Computed values

We ran HSE on Ag(Si) in quartz (silicon(IV) oxide) [P3₂21] (total spin moment of 1 μB in the -2 charge state and 0 μB in the -3 charge state, with a metastable structure in the -2 charge state) (remark: an unsure charge correction) and found that its (2-/3-) defect level above the top of the valence band is 5.94 eV and its (2-/3-) defect level below the bottom of the conduction band is 1.88 eV. When a free-standing (001) film of 6 cation layers cut from α-PbO2-type (Pbcn) TiO2 (indexed on a 4.5 × 5.5 × 4.9 Å cell, 2×1 cell, with 5 H2O taken up on each face per 50 Å² cell) is calculated with r2SCAN+rVV10 (remark: not checked against measurements), the diagonal component of the surface stress tensor along the 9.07 Å cell edge (tension positive) is -0.88 N/m, the surface stress ⊥ 9.07 Å cell edge (+ tensile, − compressive) is -0.79 N/m and the absolute shear surface stress along the 9.07 Å lattice vector is 0.01 N/m. We ran LAK on r2SCAN geometries on an O atom (bonded to 3 Ga; 3.07 Å from the defect) at an O vacancy with two H 4.0 and 5.8 Å away (charge +2; as one H on metal and a hydroxyl; the missing O was bonded to 3 Ga; the metals nearest to the vacant site are Ga at 2.1 Å, Ga at 2.2 Å, Ga at 2.6 Å, Ga at 2.8 Å and Ga at 3.0 Å) in amorphous In-Ga oxide (In:Ga = 1:5) (remark: such values missed their lab check; a learned potential made the glass; includes a lasting rearrangement of the glass) and found that its C_Q (e²qQ/h) of ¹⁷O is 5.99 MHz. We ran rev-vdW-DF2 on the elementary step NbCl₅* → NbCl₄* + Cl* on the Si termination of NbSi₂(101̄2) at 16.9 nm⁻² Nb precoverage (1.53 nm² surface supercell) (remark: this method missed its lab check on clean surfaces' barriers; the surface itself rearranges; counts from the reactant's rearranged layer; the top may be too high, as its layer is in a higher form than the reactant's; the layer is metastable; only an estimate, as no saddle converged) and found that its E_TS relative to the gas-phase reactant is -6.75 eV. We ran r2SCAN with HSE06 band edges on W on Al's site in InAlP2 [P-4m2] and found that its zero-phonon line (ZPL) for hole capture at q = 0 is 1.33 eV, its Franck-Condon shift d_FC for capture of a hole by a center of charge 0 is 0.09 eV and its PL band width W(300 K) for hole capture by the 0 state is 0.16 eV. We ran LAK on r2SCAN geometries on Mg-doped 3C-SiC (F-43m) with 3.12% of the Si sites substituted (1.5×10²¹ cm⁻³) (periodic charge-neutral doping, pristine r2SCAN lattice constants, SOC not included) (remark: not checked against measurements; its carriers are neither clearly free nor bound) and found that its magnetic moment per dopant atom is 2 μ_B, its local magnetization on Mg is 0.06 μ_B and its magnetic moment μ_NN on the neighbors of Mg is 0.70 μ_B. We ran HSE on interstitial H next to interstitial N in wurtzite GaN [P63mc] (net spin 0 μB at charge +2 and 1 μB at charge +1) (remark: the pair isn't bound at some charges) and found that its (2+/1+) defect level above the top of the valence band is 0.08 eV and its (2+/1+) defect level below the bottom of the conduction band is 3.13 eV. When the V_Si–He complex in tungsten silicide (WSi₂) [I4/mmm] (He with 9 Si and 5 W neighbors) is calculated with RPBE on rescaled r2SCAN geometries (remark: not checked against measurements), the ZPE-uncorrected E_bind(He_i–vacancy) with attraction taken as positive is 3.58 eV and the vacancy trap binding energy for the helium interstitial (attraction positive, r2SCAN ZPVE included) is 3.63 eV. When an O atom (bonded to 1 Ga and 3 Zn; 3.98 Å from the defect) at interstitial H (charge -1; as a hydroxyl; nearest metals Ga at 2.4 Å, Ga at 2.6 Å, Ga at 2.6 Å, Zn at 2.7 Å and Zn at 2.8 Å) in amorphous InGaZnO_x (In/Ga/Zn molar ratio 1/1/4) is calculated with LAK on r2SCAN geometries (remark: such values missed their lab check; a learned potential made the glass; it may ionize in a larger cell; metals trap two of the electrons, and in HSE06 such forms are almost never as stable as charge +1; includes a lasting rearrangement of the glass), the C_Q (e²qQ/h) of ¹⁷O is 2.24 MHz. We ran r2SCAN ΔSCF on r2SCAN+rVV10 geometries on a Cl atom (bonded to Si) of intact adsorbed SiHCl3 on clean Al(111) surface (adsorbed at an areal density of 0.91/nm²) (remark: its lab check passed, but had no case like this; partly dissociated, with a bond stretched by over 18%; at best metastable, as a reacted form is lower; a charge-transfer final state, so the main line may lie higher) and found that its Cl 2p3/2 core-level binding energy relative to E_F (calibrated against one experimental peak) is 199.20 eV. We ran GGA-PBEsol on the band of the antisymmetric deformation of CH3 bonded to N (mixed with the umbrella of CH3 bonded to N; the 3rd highest in wavenumber of 3 such; one mode per cell) at the reacting site after the step SiMe3(NMe2) → SiMe3* + NMe2* on Ru(0001) + 1/4 ML O (hcp hollows, 2×2) (1.0 nm² supercell) (remark: not checked against measurements; the product may have lower forms) and found that its IR intensity per cell with the field normal to the surface is 0.5 km/mol. When the reaction Zn* + F* + HCOOH(g) → Zn(HCOO)* + HF(g) at the added Zn atom (originally bonded to 5 F) on (110) ZnF₂ with one additional ZnF₂ unit (surface unit cell of 1.65 nm²) is calculated with r2SCAN+rVV10 (remark: not checked against measurements), the reaction energy of the ligand's uptake is -0.61 eV. We ran HSE06 on r2SCAN geometries on Sc on Al's site at the threading mixed (a+c) dislocation in AlN [P63mc] (Burgers vector 1/3⟨11-23⟩, line along [0001], glide plane (1-100), lowest core structure found, one defect per 10.0 Å of line) (remark: the same calculation in r2SCAN missed its lab check in Si; may not be converged with the cell's size) and found that its defect–dislocation binding energy for q = 0, positive for attraction is 1.46 eV. We ran rev-vdW-DF2//r2SCAN+rVV10 on the etch step *GaCl2 + HCl(g) → *GaCl2-Cl + H (on 1 As), where Cl is shared with Ga (HCl splitting its H-Cl bond; once the site has reacted with 2 HCl) on bare GaAs(110) (1.35 nm² cell) (remark: not checked against measurements; the molecule first splits at other atoms) and found that its barrier from an intermediate, ΔE_a is 0.93 eV, its ΔE_TS vs. isolated reactants is -0.02 eV and its activation barrier in the backward direction from an intermediate is 1.35 eV. When a Ta atom (in a molecule with no bond to the surface; bonded to 5 N) of intact adsorbed Ta(NMe2)5 on hydroxyl-covered (0001) face of alpha-Al₂O₃ bearing 15.3 bridged OH groups per square nanometre (adsorbed at an areal density of 0.73/nm²) is calculated with r2SCAN on r2SCAN+rVV10 geometries, the ground-state q_Bader(Ta) is 2.55 e, the Bader atomic charge q(Ta) in the core-hole final state, hole charge counted is 2.25 e and the ΔN_Bader of the adsorbate (core-hole state minus ground state, overestimates charge transfer) is 0.05. We ran harmonic transition-state theory on rev-vdW-DF2 on the reaction TiCp2* + H* → Ti(Cp)* + CpH* on Si/Ti-terminated Ti5Si3(0001) (remark: this method missed its lab check on barriers; the program warned about an electronic state; the saddle is only one stage's, and another may be higher; a much lower path may exist; DFT didn't follow the whole path) and found that its log10 of the forward rate constant in s⁻¹ at 200 °C, per site at unit coverages is -10.4, its log10 of the forward rate constant in s⁻¹ at 300 °C, per site at unit coverages is -6.3, its log10 of the forward rate constant in s⁻¹ at 400 °C, per site at unit coverages is -3.4 and its log10 of the reverse rate constant in s⁻¹ at 300 °C, per site at unit coverages is 5.4.